Q: What does PBEsol on HSE06 geometries give for the point defect Mo_i in alpha-Al2O3 [R-3c] (charge +2, spin 1, about S6 symmetry, nucleus: O with 4 Al at 1.86 to 1.99 Å, 3.3 Å from the atom with the most spin, mean of 6 alike)?
A: The Fermi contact hyperfine coupling a_iso of ¹⁷O is 0.22 MHz, the anisotropic part b of the ¹⁷O hyperfine interaction (A∥ = a_iso + 2b) is -0.21 MHz, the oxygen-17 quadrupole coupling constant (QCC) is 2.23 MHz and the spin-up minus spin-down electron count in the atom's Voronoi cell is 0.002 electrons.

Task: estimate the DD-PBE0 on HSE06 geometries result for the point defect Co_Hf in ordered Hf0.5Zr0.5O2 [Pc] (polar orthorhombic phase, Hf and Zr in alternate (001) planes, charge +1, spin 1, about C1 symmetry, nucleus: O with 1 Co at 1.94 Å, 1 Hf at 2.07 Å and 1 Zr at 2.20 Å, 1.94 Å from the atom with the most spin) (remark: a lower, rearranged state exists; the ground state is unsure).
Answer: Fermi contact hyperfine coupling a_iso of ¹⁷O -7.99 MHz, anisotropic part b of the ¹⁷O hyperfine interaction (A∥ = a_iso + 2b) -8.00 MHz, oxygen-17 quadrupole coupling constant (QCC) -6.41 MHz and spin-up minus spin-down electron count in the atom's Voronoi cell 0.040 electrons